Task: estimate the r²SCAN result for Mg2Pd8P in P4/mmm.
Answer: number of 4d electrons per palladium atom in filled states 9.4, DOS-weighted average of E − EF over occupied Pd 4d states -2.72 eV, number of 3p electrons per phosphorus atom in filled states 3.4 and DOS-weighted average of E − EF over occupied P 3p states -5.31 eV

Q: What does r²SCAN give for In12La3Y in No. 123?
A: The mean net atomic charge of La from Bader analysis is 1.22 e, the mean net atomic charge of Y from Bader analysis is 1.47 e and the mean net atomic charge of In from Bader analysis is -0.43 e.

Task: estimate the r²SCAN result for Al2Eu in No. 227.
Answer: compression modulus 61 GPa

Q: What does r2SCAN+rVV10 give for C8H7CoNO5 in No. 2?
A: The nitrogen electric field gradient (Vzz) is -6.28 ×10²¹ V/m², the N quadrupolar asymmetry parameter ηQ is 0.45, the N NQCC (absolute value) is 3.10 MHz, the N NQR frequency ν_NQR (highest line) is 2.67 MHz, the cobalt electric field gradient (Vzz) is -9.33 ×10²¹ V/m² and the Co quadrupolar asymmetry parameter ηQ is 0.92.